Calculated properties

compound; space group; system; method; remark; result
cubic germanium diphosphide; #205; pressure: 16 GPa; DFT (LDA); -; DOS near EF (about ±0.4 eV) 0.196 states/eV per atom
tetragonal TiTaAu; #129; -; DFT-r2SCAN; -; "300 K lattice-scattering resistivity in the basal plane 25.62 μΩ cm; phonon resistivity ρph parallel to c at T = 300 K 47.41 μΩ cm; λ 0.557; mean free path of electrons at 300 K 3.852 nm"
α-nitrogen; #205; pressure: 1 GPa; vdW-DF-cx; doubtful: the result may have an error that comes from the set-up or the analysis; lowest q = 0 optical phonon frequency ν_opt (minus sign if imaginary) 69.63 cm-1
tetragonal V3Mo2Pd; #123; -; revTPSS; -; DOS near EF (about ±0.2 eV) 1.077 states/eV per atom
hexagonal NaTaSe2; #187; -; DFT-HSE06; doubtful: it includes the strain energy of another functional's geometry; formation energy per atom -1.06 eV per atom
tetragonal MgScHf; #107; -; DFT-r2SCAN; without LO-TO splitting; highest phonon wavenumber at q = 0 (without LO–TO splitting) 246 cm-1
orthorhombic silver indium selenide; #31; -; DFT-r2SCAN; -; "DOS near EF (about ±0.4 eV) 0.066 states/eV per atom; highest zone-center phonon frequency of the computed cell 239.2 cm-1"
SrCu2SiS4; I-42m; -; PET-MAD-S 1.6 (machine-learned potential); -; formation energy per atom -1.07 eV per atom